DFT results

| Compound | Space group | Theory | Remark | Result |
|---|---|---|---|---|
| C5H9AuBr3N | Pnma, #62 | r2SCAN+rVV10 | - | N 2p orbital occupancy per atom 3.3; occupied N 2p band centre relative to the VBM -5.39 eV; H 1s orbital occupancy per atom 0.7; occupied H 1s band centre relative to the VBM -4.92 eV; Au 5d orbital occupancy per atom 9.1; occupied Au 5d band centre relative to the VBM -4.11 eV |
| Fe2Pd5Au2 | C2/m, #12 | r2SCAN | - | DOS at EF 0.57 per eV per atom |
| Ag2BiF6 | C2/m, #12 | r2SCAN | elastically unstable | C46 7.8 GPa |
| Na4PbF6 | Cmcm | HSE06 | - | calculated bandgap 6.14 eV |